{"formula": "AlScO3", "sg": "No. 148", "case": "in the GaAlO3 lattice", "xc": "hybrid DFT (HSE06)", "computed smallest direct gap [eV]": 6.769}
{"formula": "HgNa2Br3Cl", "sg": "No. 38", "xc": "PET-OMAD-S+D3(BJ) (machine-learned potential)", "volume [Å³/atom]": 26.3}